Simulation summary

crystal	symmetry	system	functional	remark	Marcus barrier for hole capture in charge state +1 [eV]
beta-trisilicon tetranitride	#176	(Hf_Si + v_N) complex, at the N site with 3 Si neighbors (average distance 1.73 Å), spin moment 1 μB in the +2 charge state and 0 μB in the +1 charge state	HSE	one charge is never the lowest (negative U); one vibration describes it poorly; from an extrapolated curve; such barriers missed their lab check, and real ones can be far lower	0.30